Computed values

* Sc2InO (#63): Boltzmann equation in r2SCAN (remark: without scattering by electrons; metallic, and in good metals electrons carry most of the heat; the lattice part leaves out scattering by electrons, so may be too high) κL,max/κL,min at 300 K (r2SCAN, BTE) 2.91, smallest principal value of the lattice thermal conductivity tensor at 300 K from the Boltzmann transport equation with r²SCAN 4.74 W/(m·K), average κL (r2SCAN, 300 K) 10.41 W/(m·K)